r2SCAN+D4 gives GeTeSe [P21/c] a lattice thermal conductivity along the most conductive direction at 300 K (dispersion-corrected r2SCAN) of 1.1 W/m·K.
r2SCAN+D4 predicts that CdI2-type HfSe2 has a lattice thermal conductivity along the most conductive direction at 300 K (dispersion-corrected r2SCAN) of 11.5 W/m·K.
r2SCAN+rVV10 predicts that hafnium selenide (HfSe3) [P21/m] has a lattice thermal conductivity along the most conductive direction at 300 K (dispersion-corrected r2SCAN) of 8.0 W/m·K.
r2SCAN+D4 gives GeSeS [P21/c] a lattice thermal conductivity along the most conductive direction at 300 K (dispersion-corrected r2SCAN) of 4.0 W/m·K.
r2SCAN+D4 predicts that ZrSeS [P3m1] has a lattice thermal conductivity along the most conductive direction at 300 K (dispersion-corrected r2SCAN) of 12.0 W/m·K.
r2SCAN+rVV10 gives LiAgCl4 [C2/c] a lattice thermal conductivity along the most conductive direction at 300 K (dispersion-corrected r2SCAN) of 1.5 W/m·K.
r2SCAN+rVV10 predicts that HfGeTe4 [Cmc21] has a lattice thermal conductivity along the most conductive direction at 300 K (dispersion-corrected r2SCAN) of 6.4 W/m·K.
r2SCAN+rVV10 predicts that orpiment (As2S3) [P21/c] has a lattice thermal conductivity along the most conductive direction at 300 K (dispersion-corrected r2SCAN) of 6.3 W/m·K.
r2SCAN+rVV10 gives magnesium gallium sulfide (MgGa2S4) [P-3m1] a lattice thermal conductivity along the most conductive direction at 300 K (dispersion-corrected r2SCAN) of 25.2 W/m·K.
r2SCAN+rVV10 gives Si2Se [P21212] (temperature: 300) a lattice thermal conductivity along the most conductive direction at 300 K (dispersion-corrected r2SCAN) of 21.8 W/m·K, a r2SCAN-BTE orientationally averaged lattice thermal conductivity at 300 K in the isotopically pure limit of 12.80 W/m·K, a four-phonon (4ph) share of scattering among the phonons responsible for heat transport at 300 K from the Peierls–Boltzmann equation in r2SCAN of 9.5 %, a cutoff MFP giving half of the total lattice thermal conductivity at 300 K by the BTE with the r2SCAN meta-GGA of 26.4 nm, an a-axis lattice thermal conductivity at 300 K (r2SCAN, phonon BTE) of 12.30 W/m·K and a lattice thermal conductivity along the b axis at 300 K (BTE, r2SCAN) of 21.81 W/m·K.
r2SCAN+D4 predicts that Ge8Se7S [P-1] has a lattice thermal conductivity along the most conductive direction at 300 K (dispersion-corrected r2SCAN) of 7.0 W/m·K.
r2SCAN+rVV10 gives InGeSe [R-3m] a lattice thermal conductivity along the most conductive direction at 300 K (dispersion-corrected r2SCAN) of 16.2 W/m·K.
r2SCAN+D4 gives SiTeS [P21/c] a lattice thermal conductivity along the most conductive direction at 300 K (dispersion-corrected r2SCAN) of 5.2 W/m·K.
r2SCAN+rVV10 predicts that 2H-MoSe2 has a lattice thermal conductivity along the most conductive direction at 300 K (dispersion-corrected r2SCAN) of 49.1 W/m·K.